First-principles data

Q: What does PBEsol on HSE06 geometries give for the Zr_Hf–H_i center in monoclinic HfO2 (charge 0, spin 1/2, about C1 symmetry, nucleus: Hf with 7 O at 2.04 to 2.26 Å, 5.67 Å from the atom with the most spin) (remark: this charge is never the stable one)?
A: The integrated spin magnetization in the atom's Voronoi volume is 0.007 electrons.

Task: estimate the DD-RSH-CAM result for Pb_Mg in tetragonal MgF2 (remark: a charge may not be stable).
Answer: emission linewidth at room temperature for electron capture by the +1 charge state 0.97 eV

Q: What does HISS give for an interstitial O atom close to the interface of a-Al2O3 with bixbyite-type In2O3(001) (0.4 Å into the amorphous Al2O3 from interface 2, bonded to 2 Al + 1 In at charge +2, bonded to 4 Al at charge -2, Fermi level at the VBM of bixbyite In2O3, against O2 molecules) (remark: one site in one model; its depth differs with its charge; not checked against measurements)?
A: The formation energy (q = -2) is 7.28 eV.

Task: estimate the r2SCAN+rVV10//rev-vdW-DF2 result for the surface reaction CH3CH2CH2CH_ads → CH3CH2CH2C_ads + H_ads on tetragonal MoSi2(110) terminated by both Mo and Si atoms (remark: not checked against measurements).
Answer: reaction energy with each species adsorbed separately -0.52 eV

Q: What does r2SCAN meta-GGA give for a Zn atom (bonded to 5 O at 1.98 to 2.49 Å) in amorphous In-Zn-O with In:Zn = 5:1 (pristine structure from quench run 7) (remark: such values missed their lab check; a learned potential made the glass)?
A: The nuclear quadrupole coupling constant C_Q of ⁶⁷Zn is -16.7 MHz and the EFG asymmetry parameter η is 0.30.

Task: estimate the ωB97M-V/SMD//B3LYP-D4 result for Sn–O bond cleavage in Sn(OH)-OSnOH (a cluster model of SnO) by HF together with H3O⁺ in aqueous solution (3 more waters included explicitly, 1 mol dm⁻³ etchant with its components already associated, metal first takes up the new ligand) (remark: this method missed its lab check; no saddle was found, so a constrained structure stands in for it; includes the metal's uptake of water; the metal may hold too few waters; forms with a further bridge, which can be much lower, were left out).
Answer: electronic energy ΔE of the second TS (rupture of the Sn–O bond) measured from the separated reactants -194.5 kJ mol⁻¹

Q: What does DFT (PBEsol) give for the band of the antisymmetric deformation of SiH3 bonded to O (the lower in wavenumber of 2 such; one mode per cell) at the reacting site before the step O-SiH3* + H2O → O-SiH2(OH)* + H2 (earlier: SiH3(NiPr2) binds at O-H and loses NiPr2 as HNiPr2) on amorphous InGaZnO4 with 6.9 OH per nm² (1.2 nm² cell) (remark: not checked against measurements; one small patch, and a learned potential made the glass; rough, from few k-points)?
A: The per-cell infrared absorption intensity summed over x and y in the surface plane is 130 km/mol.

Q: What does r2SCAN on HSE06 geometries give for the F_C–Ga_Si center in 4H-SiC (4H polytype, charge +1, spin 1/2, on the hexagonal site of Si and the quasi-cubic site of C, about C1 symmetry, nucleus: Si with 4 C at 1.84 to 1.90 Å, 3.14 Å from the atom with the most spin) (remark: this charge is never the stable one)?
A: The integrated spin magnetization in the atom's Voronoi volume is 0.015 electrons.

Task: estimate the r2SCAN-D4/SMD//B3LYP-D4 result for the aqueous cleavage of the Si-C bond of SiF3-CH2Si(OH)3 (a cluster model of SiC or SiCO) by acid hydrolysis with H3O⁺ (3 further explicit waters, etchant at 1 mol/L, associative path) (remark: this method missed its lab check; probably too high, as the hydronium must stay beside the bond).
Answer: Gibbs energy change ΔG for forming the prereaction complex from the separated reactants at 25 °C 26.4 kJ mol⁻¹, G(TS1) − G(separated reactants) for Si–O bond formation with H transfer at 25 °C 101.7 kJ mol⁻¹, G(adduct intermediate) − G(separated reactants) at 25 °C 66.7 kJ mol⁻¹, G(TS2) − ΣG(isolated reactants) for Si–C bond breaking with H transfer at 25 °C 163.6 kJ mol⁻¹ and ΔG_PC relative to isolated reactants (T = 25 °C) -48.0 kJ mol⁻¹

Task: estimate the r2SCAN+rVV10 result for the reaction Si-O + H2S → Si-SH + H-O of one molecule with one Si-O bond in amorphous SiOCN network in which 11% of the atoms are hydrogen (simulation cell Si40O40N18C10H14) (local environment of one typical 1.66 Å bond: 2 O, 1 N and 1 C around the attacked Si, 2 Si around the departing O, with a 120° bond angle at the latter) (remark: this method missed its lab check on reaction energies; the glass is a bond-switching model; the attacked bond doesn't fully break).
Answer: ΔE_r with respect to the isolated gas molecule and the empty glass host (exothermic if < 0) 2.35 eV

Q: What does HSE06 hybrid DFT give for the F_O–N_O center in rhombohedral LaAlO3 (global-minimum configuration found for each charge state) (remark: rough, as the host's stress is far from linear; its two charges lie on unlike sites or axes; not checked against measurements)?
A: The pressure coefficient of ε(+1/0) − E_V is -2 meV/GPa and the pressure dependence of the (+1/0) level depth below E_C, d(E_C − E_T)/dP is -7 meV/GPa.

Task: estimate the DFT (PBEsol) result for Au diffusion along the Σ11 (113)[1-10] symmetric tilt grain boundary in fcc Rh (remark: the same calculation in r2SCAN missed its lab check).
Answer: relative energy of substitutional Au, referenced to the most stable Au state there 0.00 eV and relative energy of the substitutional Au–vacancy pair on Rh sites, referenced to the most stable Au state there 1.47 eV

Task: estimate the HSE06 on r2SCAN geometries result for an O atom (bonded to 2 In and 1 Ga; 3.14 Å from the defect) at interstitial H (charge +1; as a hydroxyl; nearest metals In at 2.6 Å, Ga at 2.6 Å, Ga at 2.7 Å, In at 2.9 Å and In at 2.9 Å) in amorphous In-Ga-O with In:Ga = 3:1 (remark: such values missed their lab check; a learned potential made the glass).
Answer: ¹⁷O quadrupolar coupling constant C_Q 5.90 MHz

Q: What does TASK on r2SCAN geometries give for SiGe (F-43m) with a substitutional cadmium concentration of 1.5×10²¹ cm⁻³ (6.25% of the germanium sublattice) (ordered-alloy model without spin-orbit coupling, periodic arrangement of neutral dopant atoms, undoped bulk r2SCAN cell dimensions) (remark: not checked against measurements)?
A: The L-valley energy relative to the conduction band minimum in the undoped host is 0.541 eV.

Task: estimate the r2SCAN+rVV10//rev-vdW-DF2 result for an adlayer of Me-amd on Al/Cu-terminated η2-CuAl(001) (axes b < c < a) (1.48 nm² cell, Me-amd: N,N'-dimethylacetamidinate) (remark: not checked against measurements).
Answer: mean formation energy per adsorbate at 0.7 per nm², referenced to CH4(g), NH3(g) and H2(g) 2.58 eV, mean formation energy per adsorbate at 1.4 per nm², referenced to CH4(g), NH3(g) and H2(g) 2.63 eV, mean formation energy per adsorbate at 2.0 per nm², referenced to CH4(g), NH3(g) and H2(g) 2.71 eV, mean formation energy per adsorbate at 2.7 per nm², referenced to CH4(g), NH3(g) and H2(g) 2.77 eV and mean formation energy per adsorbate at 3.4 per nm², referenced to CH4(g), NH3(g) and H2(g) 3.07 eV

Task: estimate the rev-vdW-DF2 result for the dissociation of adsorbed AlCl3 into adsorbed AlCl2 and Cl on Al/Rh-terminated RhAl(110) at a preadsorbed Rh coverage of 15.8 nm⁻² (lateral cell area: 1.01 nm²) (remark: this method missed its lab check on clean surfaces' barriers; an adsorbed state may be short-lived).
Answer: activation barrier relative to the adsorbed reactant 0.10 eV

Q: What does HISS + transition-state theory with r2SCAN prefactors give for interstitial H in amorphous Ga-Zn oxide (Ga:Zn = 1:2) (156-atom sample no. 6) (remark: a learned potential made the glass; the activation energy is too high, to judge by measurements)?
A: The log₁₀(D₀ / cm² s⁻¹) for charge state +1, 100–400 °C is -0.7.

Q: What does HSE06+rVV10 on r2SCAN+rVV10 geometries give for one Zr atom on free-standing graphene with a N-substituted C monovacancy (3 N atoms replacing the rim atoms) (remark: not checked against measurements; leaving the opening costs more)?
A: The energy barrier for passing through the monolayer from its lowest-energy site is 2.25 eV.

Task: estimate the rev-vdW-DF2 result for the reaction Sc(MeCp)2* → Sc(MeCp)* + (MeCp)* on Sc/Si-terminated ScSi(010) (axes c < a < b) (remark: this method missed its lab check; a much lower path may exist; DFT didn't follow the whole path).
Answer: activation barrier relative to the adsorbed reactant 1.44 eV

Task: estimate the harmonic transition-state theory on rev-vdW-DF2 result for SiCl2OH* → SiClOH* + Cl* on the Si-terminated Mo5Si3(110) surface (remark: this method missed its lab check on barriers).
Answer: log10 k_fwd (s⁻¹) at 200 °C 7.7, log10 k_fwd (s⁻¹) at 300 °C 8.7, log10 k_fwd (s⁻¹) at 400 °C 9.4 and log10 of the site-normalized backward rate constant in s⁻¹ at unit coverages, 300 °C 3.9

Q: What does binary-encounter-Bethe (BEB) theory on G0W0 levels//ωB97X-D3(BJ) give for gaseous Si(iPr)F3 (name: trifluoro(isopropyl)silane) (remark: not checked against measurements)?
A: The Maxwellian electron-impact ionization rate coefficient at T_e = 2 eV is 9.5e-17 m³/s, the Maxwellian electron-impact ionization rate coefficient at T_e = 3 eV is 1.2e-15 m³/s, the Maxwellian electron-impact ionization rate coefficient at T_e = 5 eV is 1.1e-14 m³/s and the Maxwellian electron-impact ionization rate coefficient at T_e = 10 eV is 7.3e-14 m³/s.

Task: estimate the HSE06 on r2SCAN geometries result for an O atom (of a hydroxyl; neighbours Ga at 1.95 Å (which has 5 O), Ga at 2.06 Å (5 O), In at 2.39 Å (6 O); H at 0.973 Å; 0.97 Å from the defect) at interstitial H (charge +1; as a hydroxyl; nearest metals Ga at 2.3 Å, Ga at 2.4 Å, In at 2.8 Å, Ga at 3.0 Å and Ga at 3.0 Å) in amorphous In-Ga-O with In:Ga = 1:2 (remark: such values missed their lab check; a learned potential made the glass).
Answer: ¹⁷O quadrupolar coupling constant C_Q 6.57 MHz and EFG asymmetry parameter η 0.76

Q: What does r2SCAN-D4/SMD//B3LYP-D4 give for the aqueous reaction of water with the Ta2O5 model cluster TaO(OH)2-OTaO(OH)2 that breaks the Ta–O bond (neat H₂O, hydrolytic route, 2 added explicit H₂O) (remark: this method missed its lab check; includes the metal's uptake of water; the metal may hold too few waters; forms with a further bridge, which can be much lower, were left out)?
A: The Gibbs energy change ΔG for forming the prereaction complex from the separated reactants at 25 °C is -71.1 kJ mol⁻¹ and the ΔG_PC relative to isolated reactants (T = 25 °C) is -20.4 kJ mol⁻¹.

Task: estimate the r2SCAN+rVV10 result for H2(ads) on clean Pd(111) (non-dissociative adsorption, θ = 0.95 nm⁻²) (remark: this method missed its lab check; at best metastable, as a reacted form is lower in r2SCAN+rVV10).
Answer: energy of adsorption, negative when adsorption is favorable -0.38 eV

Task: estimate the LAK on r2SCAN geometries result for BP (F-43m) with Te on 6.25% of the P sites (2.7×10²¹ cm⁻³) (periodic array of neutral dopants, at the undoped r2SCAN lattice, no spin-orbit coupling) (remark: not checked against measurements).
Answer: Fermi level position above the conduction band edge of the undoped host in the rigid-band approximation (RBA) at the same electron count 0.460 eV and density of states at the Fermi energy for a rigid-band model of the pristine host with equal electron density 9.4e+21 per eV per cm³

Task: estimate the LAK on r2SCAN geometries result for an O atom (bonded to 2 Ga and 1 Zn; 3.90 Å from the defect) at an O vacancy (charge +2; the missing O was bonded to 2 In, 1 Ga and 1 Zn; nearest metals Ga at 2.1 Å, In at 2.3 Å, Zn at 2.6 Å, In at 3.1 Å and Zn at 3.3 Å) in a-In–Ga–Zn–O with cation ratio In:Ga:Zn = 1:2:1 (remark: such values missed their lab check; a learned potential made the glass).
Answer: ¹⁷O quadrupolar coupling constant C_Q 5.50 MHz

Task: estimate the BEEF-vdW on rev-vdW-DF2 geometries result for an ordered monolayer of the aminosilane C16H34F3NSi (O-H* + R-SiMe2(NMe2) → O-SiMe2R* + HNMe2, R = 12,12,12-trifluorododecyl) on hydroxylated α-Al2O3(0001), with 15.3 bridging OH per nm² (2.56 molecules per nm², 2 per cell) (remark: this kind of calculation missed its lab check; such changes were mostly too negative).
Answer: work function change upon coating (vacuum level shift, no band bending) 1.78 eV

Task: estimate the PBEsol on r2SCAN geometries result for Fe migration by the interstitial mechanism in Ta (Im-3m) (remark: not checked against measurements; activation energies built on it missed their lab check).
Answer: migration energy for three-dimensional diffusion 0.11 eV

Task: estimate the r2SCAN+rVV10 result for a polar o-phase (Pca21) ZrO2 (010) film with 6 layers of metal ions and vacuum on both sides (biaxially strained by -3%, bare surfaces, polar axis [001]) (remark: not checked against measurements; it may have no barrier to the lower form; only metastable).
Answer: surface energy γ (mean of both faces, relative to the equally strained crystal) 2.1 J/m², total energy referenced to the zero-strain bulk monoclinic phase (space group P21/c) 671.0 meV per cation, ΔE above the lowest-energy configuration found for the same film 149 meV per cation and absolute difference in E_vac between the top and bottom surfaces 0.03 eV

Q: What does r2SCAN+rVV10 give for a shorted capacitor of wurtzite ZnO (0001) between RhAl(110) electrodes (8 cation planes thick, CsCl-type RhAl strained to fit the film, abrupt single-domain model) (remark: not checked against measurements)?
A: The minimum principal strain of the electrode matched to the film (tensile positive) is -6.0 % and the principal strain ε_max of the electrode constrained to the film lattice (negative if compressive) is -4.1 %.

Q: What does PBE0-D3(BJ)/SMD//B3LYP-D4 with 12 explicit outer waters give for the solution equilibrium [La(C6H4O2)(H2O)6]^+ + C6H4O2^2- <=> [La(C6H4O2)2(H2O)5]^- + H2O (water as solvent) (ligand, in any protonation state: catecholate) (remark: the same calculation in ωB97M-V/SMD missed its lab check; the method's mean absolute error on like measurements is 3.3 log units)?
A: The lg K for complex formation at 25 °C is 6.5.

Task: estimate the r2SCAN+rVV10 result for hexafluorobutadiene adsorbed on fluorinated bixbyite In2O3(111), with 3.4 bridging F per nm² (coverage 0.56 per nm², intact) (remark: electrons probably enter the slab's conduction band, so it's sensitive to the cell and method; a lower structure may have been missed; a bond of the surface opens).
Answer: Q_Bader(adsorbate), net 1.03 e and adsorption-induced vacuum level shift -0.47 eV